Formula	Symmetry	Theory	Remark	Energy relative to the composition-weighted average of GdPd2In and GdRh2In in their Fm-3m forms [meV per atom]
Gd3Pd2Rh4In3	Imm2	DFT-PBEsol	doubtful: the cell and its end members may not have kept one structure	25.00